DFT results

Calculations on an In atom (neighbours O at 2.05, 2.08, 2.19, 2.19 and 2.20 Å; nearest metal Zn at 3.03 Å; 4.69 Å from the defect) at an O vacancy (charge +1; the missing O was bonded to 2 Ga and 1 Zn; nearest metals Ga at 1.8 Å, Zn at 2.1 Å, Ga at 2.5 Å, In at 3.4 Å and In at 3.7 Å) in low-density amorphous InGaZnO₄ (5.24 g/cm³) with LAK on r2SCAN geometries (remark: a learned potential made the glass; this form is never the stable one in HSE06) yield a s contribution to the local spin moment in the PAW sphere of 0.001 electrons, an α minus β p-electron population in the atom's PAW sphere of 0.000 electrons and an on-site d spin population (PAW sphere) of 0.001 electrons.